Computed values

According to DFT-HSE06, a N–O defect pair (N_Ge–Oᵢ) in Ge (at the measured lattice, charge 0, spin 1/2, about C1 symmetry, nucleus: Ge with 3 Ge at 2.45 Å, with the most spin) (remark: the isotropic part lacks core polarization) has an isotropic ⁷³Ge hyperfine constant of -189 MHz and a ⁷³Ge axial hyperfine parameter b (defined by A∥ = a + 2b) of -22.4 MHz.

At the r2SCAN on HSE06 geometries level, a Ni-for-Si substitution (Ni_Si) in zincblende SiGe [F4̄3m, #216] (an ordered alloy, charge -1, spin 1/2, about Cs symmetry, nucleus: Ge with 4 Si at 2.40 Å, 6.1 Å from the atom with the most spin, mean of 2 alike) (remark: not the lowest state that a search found; not HSE06's ground state; the isotropic part lacks core polarization) shows an isotropic ⁷³Ge hyperfine constant of -9.21 MHz and a ⁷³Ge axial hyperfine parameter b (defined by A∥ = a + 2b) of -1.36 MHz.

According to PBEsol on HSE06 geometries, an Al–vacancy defect pair (Al_Ge–Vac_O) in tetragonal GeO₂ (charge 0, spin 1/2, about C2v symmetry, nucleus: Ge with 5 O at 1.83 to 1.90 Å, with the most spin, mean of 2 alike) (remark: this charge is never the stable one; the isotropic part lacks core polarization) has an isotropic ⁷³Ge hyperfine constant of -208 MHz and a ⁷³Ge axial hyperfine parameter b (defined by A∥ = a + 2b) of -5.84 MHz.